Simulation summary

PBE0-D3(BJ)//ωB97X-D3(BJ) run on gaseous TeO2Cl2, name: dichlorodioxotellurium (remark: not checked against measurements) finished: vertical ionisation energy (VIE) = 11.52 eV, adiabatic ionization energy = 10.97 eV, vertical electron affinity (VEA) = 2.32 eV, vertical detachment energy of the anion = 5.15 eV
rev-vdW-DF2//r2SCAN+rVV10 run on Cl-terminated Si(100)-(2×1), one Cl per dimer atom, etch step Cl2(g) → Cl (near the surface, with no covalent bond to it) + Cl (on a further Si), with none of the surface's bonds parted (the first reaction of Cl2 near the Si-Ge back bond of (*Ge)SiCl3; once the site has reacted with 2 Cl2; Ge in place of two of the site's Si neighbours), 1.18 nm² cell (remark: not checked against measurements; includes the strain of a crowded layer; the product is barely a minimum) finished: reaction energy relative to the separated reactants = 0.96 eV
r2SCAN-D4//ωB97X-D3(BJ) run on gas-phase DEA reaction AsOBr + e⁻ → AsBr + O⁻ (remark: not checked against measurements) finished: reaction threshold energy from thermochemistry at 0 K = 3.67 eV
scalar-relativistic r2SCAN run on two-atom system of uncharged Zr and La in free space, lowest electronic state found finished: E_HOMO at R = 0.8 Å = -3.05 eV, E_HOMO at R = 0.9 Å = -3.64 eV, E_HOMO at R = 1 Å = -3.61 eV, E_HOMO at R = 1.1 Å = -3.92 eV, E_HOMO at R = 1.2 Å = -3.89 eV, E_HOMO at R = 1.3 Å = -3.83 eV
DD-r2SCAN run on monoclinic ZrO2 [P21/c], F on O's site next to Si on Zr's site, in its lowest form at each charge (remark: its two charges lie on unlike sites or axes; not checked against measurements) finished: (+/−) CTL above the VBM = 5.23 eV, pressure derivative of the (+1/-1) level position above the valence-band maximum = 40 meV/GPa, d(E_C − E_T)/dp, +1/-1 level = -38 meV/GPa
transition-state theory on HSE06-D3(BJ)//r2SCAN+rVV10 run on β-Si3N4(0001) with 6.0 OH and 6.0 NH per nm², tetrakis(tert-butoxo)hafnium adsorbed, 1.50 nm² cell, gas at 10 Pa (remark: not checked against measurements; the slab has a lower form) finished: log10 θ_mol,eq (fractional, non-reactive) at 250 °C = -7.8
LAK on r2SCAN geometries run on amorphous In-Ga oxide (In:Ga = 1:1), In atom (neighbours O at 2.06, 2.12, 2.17, 2.19, 2.30 and 2.45 Å; nearest metal In at 3.16 Å; 5.32 Å from the defect) at an O vacancy (charge +1; the missing O was bonded to 2 In and 1 Ga; nearest metals In at 2.0 Å, Ga at 3.1 Å, In at 3.1 Å, Ga at 3.2 Å and Ga at 3.2 Å) (remark: a learned potential made the glass; this form is never the stable one in HSE06) finished: spin-up minus spin-down s-electron count in the atomic PAW sphere = 0.002 electrons, p-orbital spin population in the atom's PAW sphere = 0.000 electrons, d spin density integrated over the atom's PAW sphere = 0.000 electrons
HSE06 run on Al7InN8 [Cm, monoclinic], tin at the aluminum position, an ordered alloy, on the 2a site with 4 N neighbours at a mean 1.91 Å finished: nearest-neighbour Sn–N distance, charge state +1 = 2.02 angstrom, off-center distance of the Sn dopant, charge state +1 = 0.00 angstrom, nearest-neighbour Sn–N distance, charge state -1 = 2.15 angstrom, off-center distance of the Sn dopant, charge state -1 = 0.16 angstrom
ωB97M-V//r2SCAN+rVV10 run on amorphous HfO2 with 6.7 OH per nm², reaction O-HfCl3* + H2O → O-HfCl2(OH)* + HCl (co-reactant's ligand exchange; following O-H* + HfCl4 → O-HfCl3* + HCl; the grafted Hf is bonded to one O and one OH of the surface), 1.19 nm² cell (remark: not checked against measurements; one patch of a glass that a learned potential made) finished: pre-reaction adsorption energy, negative when bound = -0.94 eV, net reaction energy including product desorption, from separated reactants to separated products = 0.40 eV, reaction energy ΔE, separated reactants → separated products, at the most favorable site found = -0.02 eV, reaction energy from separated reactants to adsorbed products, before desorption = 0.03 eV, desorption energy of the gaseous product = 0.37 eV
optB88-vdW//rev-vdW-DF2 run on CCHC* dissociation into CHC* and C* on Ru(0001) with 3.9 preadsorbed O atoms per nm², 1.02 nm² cell (remark: not checked against measurements) finished: energy of reaction with all species adsorbed separately = 0.53 eV
HSE06 run on alpha-quartz SiO2 [P3221], B on Si's site, charge 0, spin 1/2, about C1 symmetry, nucleus: B with 3 O at 1.37 Å, part of the defect, 2.39 Å from the atom with the most spin (remark: in a test radical the isotropic part was over 25% off the all-electron value) finished: smallest-magnitude principal value of the ¹¹B hyperfine tensor = -1.41 MHz, intermediate-magnitude principal value of the ¹¹B hyperfine tensor = -1.75 MHz, boron-11 HFC principal value (largest in magnitude) = 2.59 MHz, core polarisation term of the ¹¹B isotropic HFCC = 0.08 MHz
r2SCAN run on B substituting for Si at the metastable form of the coincidence interface of C54 TiSi2(001) with N-terminated wurtzite AlN(000-1), substituting for Si 1.8 Å from the interface plane, one solute atom per 0.79 nm², matched at 4:9 surface cells, rotated by 0.1°, AlN strained by 2.5% and 1.9%, with a the shortest axis and c the longest (remark: not checked against measurements; an idealized interface, with no sites tried inside the AlN; the clean interface may be only metastable) finished: energy change on moving the solute from a substitutional site in bulk TiSi2 to the segregation site = -1.03 eV
PBEsol run on monoclinic (P21/c) HfO2 with Y on 6.25% of the cation sites and Ta on 6.25% of the cation sites, stress-free, one quasi-random Hf28Y2Ta2O64 cell (remark: not checked against measurements) finished: shortest pseudocubic lattice parameter = 5.109 angstrom, intermediate pseudocubic lattice constant = 5.184 angstrom, largest pseudocubic lattice parameter = 5.279 angstrom
r2SCAN run on SiC [P63mc], 4H polytype, in biaxial tension in (11-20), equal strains in the plane, free along its normal finished: dilatation (V − V_0)/V_0 at ε_biaxial = 12% = 23.7 %, dilatation (V − V_0)/V_0 at ε_biaxial = 14% = 28.2 %, dilatation (V − V_0)/V_0 at ε_biaxial = 16% = 32.7 %, dilatation (V − V_0)/V_0 at ε_biaxial = 18% = 37.4 %, dilatation (V − V_0)/V_0 at ε_biaxial = 20% = 42.2 %
harmonic transition-state theory on RPBE//rev-vdW-DF2 run on reaction Mo((CH3)3CN)2Cl* → Mo((CH3)3CN)Cl* + (CH3)3CN* on Mo(110) (remark: the saddle has no imaginary mode on a rigid slab) finished: log10 k_f(200 °C) in s⁻¹ = 5.9, log10 k_f(300 °C) in s⁻¹ = 6.9, log10 k_f(400 °C) in s⁻¹ = 7.7, log10 k_b (s⁻¹ per site, unit coverages) at 300 °C = -3.6
ωB97M-V//ωB97X-D3(BJ) run on gas-phase fragmentation Sn(SiH3)⁺ → SiH3⁺ + Sn (remark: not checked against measurements; an atom's spin-orbit lowering may be too small) finished: 0 K dissociation energy = 3.05 eV
r2SCAN ΔSCF on HSE06 geometries run on SiO2 on strained Si0.75Ge0.25(001) lattice-matched in plane to Si, Si atom (bonded to 1 H at 1.51 Å and 4 O at 1.71 to 1.74 Å; bonded to the added H; 3.2 Å into the amorphous SiO2 from the interface) at interstitial H (charge -1; 4.3 Å into the amorphous SiO2 from the interface) in a stack (remark: atoms' shifts narrowly missed their lab check; one small model of the interface; the alloy is an ordered stand-in; the frozen core made Si's shifts 12% too large in test molecules) finished: Si 2p core-level shift (CLS) referenced to the same atom in the defect-free cell = -2.08 eV
r2SCAN+rVV10//rev-vdW-DF2 run on the reaction CCCCC* → CCC* + C2* on Co/Si-terminated CoSi(100) (remark: the same calculation in rev-vdW-DF2 missed its lab check; the slab's lower magnetic state isn't used) finished: reaction barrier measured from the adsorbed reactant = 0.91 eV
HSE06 run on oxygen-vacancy–hydrogen complex near the amorphous SiO2/amorphous InGaZnO4 interface (model no. 2), 6.6 Å into the amorphous InGaZnO4 from interface 1 (remark: one site in one model; the passivant doesn't stay bonded at the defect; not checked against measurements) finished: H binding energy at fixed charge state q = +1 (free-atom reference, positive = bound) = 3.84 eV
PBEsol run on (Ca, Si)-codoped w-AlN with Ca on 8.33% and Si on 8.33% of cation sites, stress-free, one quasi-random Al40Ca4Si4N48 cell, single domain (remark: not checked against measurements) finished: elastic stiffness C11 = 331 GPa, elastic stiffness C12 = 128 GPa, elastic stiffness C13 = 109 GPa, elastic stiffness C33 = 307 GPa, elastic stiffness C44 = 95 GPa
r2SCAN+rVV10 run on AlN(10-10) surface with each top-layer Al capped by one NH2 and each top-layer N by one H, band of the scissor of NH2 bonded to Al (mixed with the scissor of NH2 bonded to Al and Mo; 5 modes per cell) at the reacting site after the step N-H* + MoO2Cl2 → N-MoO2Cl* + HCl, 0.9 nm² cell (remark: the product may have lower forms) finished: min. harmonic freq. in the band = 1566 cm-1, ω_harm (highest mode of the band) = 1598 cm-1, vibrational wavenumber (harmonic, probing field normal to the surface) = 1567 cm-1, harmonic frequency for in-plane polarization = 1572 cm-1
ωB97M-V/SMD//B3LYP-D4 run on the aqueous cleavage of the Ge-Si bond of Ge(OSiH3)2(SiH3)-SiH3 (a cluster model of SiGe under its native oxide) by water, 3 further explicit waters, in pure water, direct path with no adduct (remark: this method missed its lab check; in ωB97M-V/SMD it lies below a neighboring minimum, so is no barrier from that side) finished: relative Gibbs energy of TS2 (2 H transfers, 25 °C, separated reactants = 0) = 152.7 kJ mol⁻¹
r2SCAN-D4//ωB97X-D3(BJ) run on the gas-phase dissociative electron attachment e⁻ + Si(OH)(OEt)2 → Si(OH)(OEt) + OEt⁻ (remark: not checked against measurements) finished: reaction threshold energy from thermochemistry at 0 K = 1.38 eV
r2SCAN run on a-InGaZnO (In:Ga:Zn = 2:3:1) with one O atom replaced by N, Fermi level at the conduction band minimum, against ½N2 and ½O2 (remark: a learned potential made the glass; not checked against measurements, and a related check on crystals missed; a single hole may be bound too weakly) finished: σ of the defect formation energy E^f over all sampled sites for q = 0 = 0.15 eV
r2SCAN run on amorphous InGaZnO_x (In/Ga/Zn molar ratio 5/1/3), Zn atom (neighbours O at 1.93, 1.97, 2.01 and 2.02 Å; nearest metal In at 3.05 Å; 2.17 Å from the defect) at interstitial H (charge +1; as a hydroxyl; nearest metals Zn at 2.2 Å, Ga at 2.5 Å, In at 2.7 Å, In at 2.7 Å and In at 2.7 Å) (remark: such values missed their lab check; a learned potential made the glass; the structure isn't a minimum in HSE06) finished: ⁶⁷Zn NMR quadrupolar coupling parameter C_Q = -18.5 MHz, asymmetry parameter η of the electric field gradient tensor = 0.39
transition-state theory on r2SCAN+rVV10 run on Cl-covered Ge(111), reaction SiH2Cl2(g) + Cl* → H* + SiHCl3(g) (exchange with a surface group; the two bonds swap partners) at a surface Ge atom, 1.25 nm² cell (remark: not checked against measurements) finished: log₁₀ of the rate of crossing the barrier from the gas, per free site, in s⁻¹, at p = 1 Torr and T = 300 °C = -13.6, log₁₀ of the rate of crossing the barrier from the gas, per free site, in s⁻¹, at p = 1 Torr and T = 400 °C = -11.4, log₁₀ of the rate of crossing the barrier from the gas, per free site, in s⁻¹, at p = 1 Torr and T = 500 °C = -9.8, log10(k/s⁻¹) from the adsorbed state at 300 °C = -4.7, log10(k/s⁻¹) from the adsorbed state at 400 °C = -2.3, log10(k/s⁻¹) from the adsorbed state at 500 °C = -0.6
CCSD(T)//ωB97X-D3(BJ) run on gas-phase dissociation MoCpCl → MoCp + Cl (remark: not checked against measurements) finished: bond dissociation energy (BDE) at 0 K = 5.40 eV
BEEF-vdW on rescaled rev-vdW-DF2 geometries run on subsurface carbon occupying an interstitial position in Ir(111), 1.7 C atoms/nm², most stable site 2.15 to 4.3 Å deep (remark: the same calculation in rev-vdW-DF2 missed its lab check on pure metals) finished: C incorporation energy referenced to gaseous CH4 minus 2 H2 (negative means exothermic) = 3.49 eV, E − E(C on surface) = 1.93 eV
ωB97M-V//ωB97X-D3(BJ) run on gas-phase dissociative electron attachment e⁻ + Ga(CH2SiMe3)Cl2 → GaCl2 + CH2SiMe3⁻ (remark: not checked against measurements) finished: reaction threshold energy from thermochemistry at 0 K = 2.43 eV
rev-vdW-DF2//r2SCAN+rVV10 run on clean Ge(001)-(2×1) apart from the reaction site, reaction SiH2* → SiH* + H* (decomposition of an adsorbed fragment; the group's H moves to a surface Ge atom that is bonded to its site) bridging neighbouring atoms of two dimers in one row (Ge and Sn), 2.56 nm² cell (remark: not checked against measurements; the initial surface has a lower form; the surface rearranged as it relaxed) finished: ΔE_rxn, product at the best site found = -0.12 eV
LAK on r2SCAN geometries run on a-InGaZnO4 (low density, 5.24 g/cc), O atom (bonded to 1 In and 2 Ga at 1.87 to 2.20 Å), defect-free, quenched sample 7 (remark: such values missed their lab check; a learned potential made the glass) finished: C_Q(¹⁷O) = 2.98 MHz
transition-state theory on RPBE with r2SCAN+rVV10's prefactor run on nitrogen adatom on copper (110) (remark: the same calculation in r2SCAN+rVV10 missed its lab check on barriers) finished: site-to-site jump frequency per path along the easiest direction at 25 °C = 3.8e+07 s⁻¹, site-to-site jump frequency per path along the easiest direction at 100 °C = 4.4e+08 s⁻¹, site-to-site jump frequency per path along the easiest direction at 250 °C = 7.3e+09 s⁻¹, site-to-site jump frequency per path along the easiest direction at 400 °C = 3.4e+10 s⁻¹